Computed values

- Si(111):H with one H on every top-layer Si atom, after uptake of 5.2 HCl per nm², removal of one surface atom as SiCl2(g), 1.15 nm² slab cell: r2SCAN+rVV10 (remark: not checked against measurements; a rebuilt layer, which a real surface needn't reach; an upper bound) removal energy (at the easiest site found, with any ligands taken from the surface) 1.96 eV